Calculated properties

## orthorhombic Na4Br3Cl (Amm2)
DFT (r2SCAN) results
remark: doubtful: the cell and its end members may not have kept one structure
energy of mixing from NaBr and NaCl in the P42/mnm structure: 1.946 meV/atom